Computed values

- Li2TiI6 (space group R-3): HSE06+D3 calculated lowest direct bandgap 1.836 eV